Simulation summary

optB88-vdW//rev-vdW-DF2 run on Me-amd ligand loss from AlH(Me-amd)* to give AlH* and Me-amd* on the (111) surface of copper, Me-amd: N,N'-dimethylacetamidinate (remark: the same calculation in rev-vdW-DF2 missed its lab check; DFT didn't follow the whole path) finished: activation energy from the adsorbed reactant = 1.19 eV